DFT results

compound, space group, system, functional, remark, ionization energy [eV]
InGaN₂, -, "thin film exposing the (100) face, about 8 Å thick ({11-20} on the underlying hexagonal axes), with Al for the outermost In", HSE, -, 6.20
TiSnS₃Se, Pm, "ultrathin sheet, 2 layers", HSE06+D3, doubtful, 6.48
Ca₄N₂BrI (112̄0) surface, R3̄m, 5.6 Å film, r2SCAN+rVV10+SOC, -, 3.19
SnGe₃ (001) surface, Cmcm, "4.2 Å film, hydrogen-capped", GGA-PBEsol, -, 4.87
SrW2O6, C2/m, "(010) surface, 8.8 Å film", GGA-PBEsol, -, 5.89
SrSn2Se3, P-3m1, "(10-10) surface, 11.1 Å film", WC, -, 4.82
KGeO₆I (112̄0) surface, P312, 7.6 Å film, DFT-LDA, -, 6.78
Lu₂S₂Te (010) surface, Immm, 10.4 Å film, DFT-LDA, -, 5.79